Calculated properties

Task: estimate the rMGGAC result for La2Tl2SSe3 (P3m1).
Answer: conduction-band effective mass 0.88 m_e

Task: estimate the r2SCAN+D3(BJ) result for 2H-NbSe2 (P63/mmc, hexagonal) (remark: without LO-TO splitting).
Answer: highest-frequency Γ mode without LO–TO splitting 301 cm⁻¹